InAgCuLa (F4̄3m, no. 216); DFT (r2SCAN); reflectance at 450 nm: 37 %; reflectance at 550 nm: 58 %; reflectance at 633 nm: 68 %; reflectance at 650 nm: 69 %
AlZn₄Ag₃Ca₂ (P4̄m2, no. 115); DFT (r2SCAN); reflectance at 450 nm: 72 %; reflectance at 550 nm: 79 %; reflectance at 633 nm: 83 %; reflectance at 650 nm: 83 %
PtRhMn₂ (P4/mmm, no. 123); DFT (r2SCAN); reflectance at 450 nm: 65 %; reflectance at 550 nm: 64 %; reflectance at 633 nm: 61 %; reflectance at 650 nm: 60 %
Rh₃Zr₃Hf₂ (Immm, no. 71); DFT (r2SCAN); reflectance at 450 nm: 46 %; reflectance at 550 nm: 55 %; reflectance at 633 nm: 61 %; reflectance at 650 nm: 61 %
NiAsTe (P21/c); DFT (r2SCAN); reflectance at 450 nm: 57 %; reflectance at 550 nm: 56 %; reflectance at 633 nm: 55 %; reflectance at 650 nm: 55 %
BiIn₇ (I4/mmm, no. 139); DFT (r2SCAN); reflectance at 450 nm: 86 %; reflectance at 550 nm: 86 %; reflectance at 633 nm: 87 %; reflectance at 650 nm: 86 %
HfTi4Se10 (P-3m1); r2SCAN+rVV10; reflectance at 450 nm: 30 %; reflectance at 550 nm: 40 %; reflectance at 633 nm: 46 %; reflectance at 650 nm: 47 %
BaSn6Bi2 (C2/m); r2SCAN+rVV10; reflectance at 450 nm: 66 %; reflectance at 550 nm: 66 %; reflectance at 633 nm: 66 %; reflectance at 650 nm: 66 %
PtSr₂LiN₂ (Pmmm, no. 47); DFT (r2SCAN); reflectance at 450 nm: 28 %; reflectance at 550 nm: 28 %; reflectance at 633 nm: 38 %; reflectance at 650 nm: 39 %
Sc4MoRu5 (P4/mmm); DFT (r2SCAN); reflectance at 450 nm: 51 %; reflectance at 550 nm: 50 %; reflectance at 633 nm: 55 %; reflectance at 650 nm: 55 %
RhMo₂V₃ (P4/mmm, no. 123); DFT (r2SCAN); reflectance at 450 nm: 57 %; reflectance at 550 nm: 63 %; reflectance at 633 nm: 67 %; reflectance at 650 nm: 68 %
Pd₃Hf₂Ca (P4/mmm, no. 123); DFT (r2SCAN); reflectance at 450 nm: 32 %; reflectance at 550 nm: 48 %; reflectance at 633 nm: 54 %; reflectance at 650 nm: 55 %